r2SCAN+rVV10 gives Hg3SnO2F6 in P-3m1, No. 164 an occupation n_5d per Hg atom of 9.8, a mean energy of the filled mercury 5d states measured from the valence band edge of -4.34 eV, an occupation n_5s per Sn atom of 0.5, a mean energy of the filled tin 5s states measured from the valence band edge of -6.87 eV, an occupation n_5p per Sn atom of 0.7 and a mean energy of the filled tin 5p states measured from the valence band edge of -4.16 eV. r2SCAN+rVV10 predicts that titanium ditelluride (TiTe2) in R-3m, No. 166 has a reflectance trough wavelength of 640 nm and a reflectivity at the dip wavelength of 28 %. DFT (r2SCAN) gives the Mössbauer signal from 99Ru nuclei in NiRu2PtAl4 in R-3m, No. 166 a ruthenium isomer shift referenced to metallic ruthenium of -0.45 mm/s, a Ru quadrupole coupling constant of 0.01 mm/s, a Ru-site V_zz of 0.099 ×10²¹ V/m² and a Ru quadrupolar asymmetry parameter η_Q of 0.00. DFT (r2SCAN) predicts that Li2InAlF6 in Imm2, No. 44 has an occupation n_5s per In atom of 1.8, a mean energy of the filled indium 5s states measured from the valence band edge of -1.09 eV, an occupation n_5p per In atom of 0.4, a mean energy of the filled indium 5p states measured from the valence band edge of -4.20 eV, an occupation n_3p per Al atom of 0.5 and a mean energy of the filled aluminum 3p states measured from the valence band edge of -5.24 eV. r2SCAN+rVV10 predicts that paraelectric antimony sulfoiodide has a B/G of 1.77, a compressional wave velocity of 2.70 km s⁻¹, a sound velocity v_T (shear mode) of 1.54 km s⁻¹, an average elastic wave velocity v_m of 1.71 km s⁻¹, a characteristic Debye temperature Θ of 163 K and a minimum lattice thermal conductivity κ_min of 0.33 W/(m·K). hybrid DFT (HSE06) gives CsKReF6 in P-31c, No. 163 a calculated min. direct gap of 4.86 eV. hybrid DFT (HSE06) gives ScInSnBr6 in P312 a calculated min. direct gap of 3.15 eV, a calculated E_g^SOC of 2.95 eV and a calculated minimum direct band gap with spin-orbit coupling of 3.08 eV. r2SCAN+rVV10 gives Cs2Li2NbTe4 in C222, No. 21 a magnetization of 0.036 T and a degree of spin polarisation at the Fermi energy of 100 %.